DFT results

* HfZrO4 (Pc), Ti on Hf's site next to interstitial H, polar orthorhombic phase, Hf and Zr in alternate (001) planes, charge -3, C1 symmetry, local vibrational mode: the highest of 3: RPBE at r2SCAN's lattice harmonic wavenumber 1534 cm-1
* amorphous InGaZnO4 with 6.9 OH per nm², band of the bend of OH bonded to two Zn (the lower in wavenumber of 2 such; one mode per cell) at the reacting site before the step O-H* + Si(OEt)4 → O-Si(OEt)3* + EtOH, 1.2 nm² cell: r2SCAN+rVV10 (remark: such values missed their lab check in r2SCAN+rVV10; one small patch, and a learned potential made the glass; less sure, as it couples to atoms that were held) harmonic wavenumber 534 cm-1